Calculated properties

- LaNiPdAl (R3m): r²SCAN volume 20 Å3/atom
- NiRuIr2 (P4/mmm): r²SCAN DOS at the Fermi level 1.17 per eV per atom